DFT results

ordered GaP₀.₄As₀.₄Sb₀.₂ [R3m]
functional: DFT (LDA)
average volume per atom: 22.3 Å³/atom

AgCuSrGeS₃Se [P1]
functional: DFT-HSE06
remark: doubtful: this method may have relaxed the cell to another structure than the given one
average volume per atom: 22.5 Å³/atom

Cu2CdSnSe2S2 [Fmm2]
functional: DFT-PBEsol
ΔE_f: -0.39 eV per atom

AlB₂N₃ [P6₃mc], -1% biaxial strain in the (0001) plane
functional: HSE06+BSE
binding energy of the first direct exciton: 0.402 eV
E_opt (first bright exciton): 6.028 eV
n at 589 nm including e–h interaction: 2.188

Ca4Cl5F3 [Pm]
functional: EV93
remark: doubtful
hole conductivity effective mass (directional harmonic mean): 4.464 m_0

InNi₂Mg [P4/mmm]
functional: rev-vdW-DF2
ΔE_f: -0.20 eV per atom

InScB2Sb4 [I-42m]
functional: rVV10
remark: doubtful: it includes the strain energy of another functional's geometry
ΔE_f: 0.28 eV per atom

Zr3Ti6CN2 [C2/m]
functional: DFT-r2SCAN
average volume per atom: 15.4 Å³/atom

Ca₃Al₃Si₂NbO₁₄ [P321]
functional: DFT (LDA)
theoretical band gap: 3.95 eV

BeGePAs [I2₁2₁2₁]
functional: DFT-r2SCAN
electron band mass: 0.33 m_0

SnSrF₆ [R3̄]
functional: SevenNet-l3i5 (machine-learned potential)
polycrystalline shear modulus in the Voigt-Reuss-Hill approximation: 10.60 GPa
aggregate Young's modulus Y (VRH): 23.33 GPa
elastic stiffness coefficient c11: 22.87 GPa
elastic stiffness coefficient c12: -6.15 GPa
elastic stiffness coefficient c13: 9.84 GPa
elastic stiffness coefficient c33: 28.33 GPa

InSc₃Sr₂O₈ [Cm], +0.75% biaxial strain in the (100) plane
functional: SevenNet-0 (machine-learned potential)
lowest optical phonon frequency at Γ (imaginary shown as negative): 75.56 1/cm

CuCo₂Nb [Fm3̄m]
functional: PET-OMAD-S (machine-learned potential)
lowest optical phonon frequency at Γ (imaginary shown as negative): 196.4 1/cm

ordered Ge₀.₇Si₀.₃ [R3m]
functional: DFT-r2SCAN
ΔE_f: 0.01 eV per atom

ordered Sc₀.₆Al₀.₄N [R3̄m]
functional: r2SCAN+rVV10
ΔE_f: -1.89 eV per atom

In₄SnTe₇ [P3̄m1], on the lattice of SnSb4Te7
functional: OFR2
D(E) averaged from about 0.4 eV below to about 0.4 eV above E_F: 0.346 states/eV per atom